At the GGA-PBEsol level, Cu₄Zn₂TiGeS₈ [Pm, no. 6] (remark: doubtful) shows a me* of 1.68 mₑ.
According to r²SCAN, RbNbCl₆ [R3̄, no. 148] (remark: doubtful) has a me* of 2.18 mₑ.
According to r²SCAN, ordered Ba₀.₅Ca₀.₅TiO₃ [Pmm2, no. 25] has a me* of 0.76 mₑ.
At the LDA level, a 2D sheet of Sb₂STe₂ [R3̄m, no. 166] (2-layer-thick film) shows a me* of 0.08 mₑ.
According to GGA-PBEsol, Mg₂HgSe₃ [Cc, no. 9] has a me* of 0.13 mₑ.
At the rev-vdW-DF2 level, a 2D sheet of In₂Ga₄Te₃Se₃ [Cm, no. 8] (2-layer-thick film) shows a me* of 0.21 mₑ.
At the GGA-PBEsol level, CsRbHCl [R3m, no. 160] shows a me* of 0.50 mₑ.
At the mBEEF level, TiTeSe4O12 [P-1] shows a me* of 1.87 mₑ.
According to GGA-PBEsol, Y₄Hf₂ZrO₁₂ [P1, no. 1] (remark: doubtful) has a me* of 1.81 mₑ.
At the GGA-PBEsol level, AgBGeO4 [I-4] shows a me* of 0.38 mₑ.
According to SOGGA, ordered Cs₀.₅K₀.₅IO₃ [Pm, no. 6] has a me* of 0.51 mₑ.
At the OFR2 level, HgNO₃I [Pnma, no. 62] shows a me* of 0.59 mₑ.
At the r²SCAN+D3(BJ)-ATM+SOC level, ordered Cs₂.₅K₀.₅H₂F [C2/m, no. 12] (remark: doubtful) shows a me* of 0.71 mₑ.
According to GGA-PBEsol, HfSi₃Ge₃C₇ [Cm, no. 8] (remark: doubtful) has a me* of 0.43 mₑ.
At the WC level, ordered Cd₀.₄Zn₀.₆S₀.₆Se₀.₄ [Imm2, no. 44] shows a me* of 0.11 mₑ.
At the TASK level, MgCdZnS₃ [Imm2, no. 44] shows a me* of 0.27 mₑ.